## Ti4N3SO (Cm), -0.8% equibiaxial strain in (001)
PET-OMat-S (machine-learned potential) results
strain energy: 1.773 meV atom⁻¹
mean in-plane stress σ∥ (positive = tensile): -3.013 GPa

## Cd2Sn2PSb3 (C2), -2.4% equibiaxial strain in (001)
r2SCAN results
strain energy: 9.407 meV atom⁻¹
mean in-plane stress σ∥ (positive = tensile): -1.899 GPa

## Hf2TlC MAX phase, under uniaxial strain of +3% in the [0001] direction
PET-OMAD-S (machine-learned potential) results
strain energy: 9.190 meV atom⁻¹
uniaxial stress (tension positive): 5.543 GPa

## C6N6O3 (P21), +1.5% equibiaxial strain in (001)
r²SCAN+D3(BJ) results
strain energy: 0.215 meV atom⁻¹
mean in-plane stress σ∥ (positive = tensile): 0.183 GPa

## WO3 (Pbcn), -1% biaxial strain in the (001) plane
r2SCAN results
strain energy: 0.394 meV atom⁻¹
mean in-plane stress σ∥ (positive = tensile): -0.817 GPa

## CaZn3In (I4mm), -1% biaxial strain in the (100) plane
MACE-MPA-0 (machine-learned potential) results
strain energy: 1.046 meV atom⁻¹
mean in-plane stress σ∥ (positive = tensile): -0.785 GPa

## CaC2-type YC2, under uniaxial strain of -1% in the [110] direction
PET-OMat-S (machine-learned potential) results
strain energy: 0.827 meV atom⁻¹
uniaxial stress (tension positive): -1.926 GPa

## MgIn2S4 (P63mc), +0.5% uniaxial strain along [1-100]
rev-vdW-DF2 results
strain energy: 0.092 meV atom⁻¹
uniaxial stress (tension positive): 0.254 GPa

## PtAg3Cu4 (Pmm2), +1.5% biaxial strain in the (010) plane
EAM (force field) results
strain energy: 1.825 meV atom⁻¹
mean in-plane stress σ∥ (positive = tensile): 1.288 GPa

## Ta2Mn3Al (P4/mmm), -2.4% equibiaxial strain in (110)
MACE-MPA-0 (machine-learned potential) results
strain energy: 20.55 meV atom⁻¹
mean in-plane stress σ∥ (positive = tensile): -10.48 GPa

## Zr8Co2N (C2/m), under uniaxial strain of -2.4% in the [010] direction
r2SCAN results
strain energy: 5.484 meV atom⁻¹
uniaxial stress (tension positive): -3.996 GPa

## Cs2UO2Cl4 (C2/m), +4.5% equibiaxial strain in (010)
r2SCAN results
strain energy: 8.871 meV atom⁻¹
mean in-plane stress σ∥ (positive = tensile): 0.987 GPa